Computed values

Th transport along the Σ9 (114) symmetric [1-10]-tilt grain boundary in face-centered cubic Ir by DFT (r2SCAN) (remark: this method missed its lab check) -> energy of the segregated solute minus that at its most stable site in bulk Ir -3.53 eV
trimethylgallium adsorbed on clean GaSb(110), coverage 0.63 per nm², reacted: split into GaC2H6 (on Sb) and CH3 (on Ga), 1 Ga-C bond opened by ωB97M-V//r2SCAN+rVV10 (remark: the same calculation in r2SCAN+rVV10 missed its lab check; other products may be lower) -> reactive adsorption energy from the gas (negative if exothermic) -1.35 eV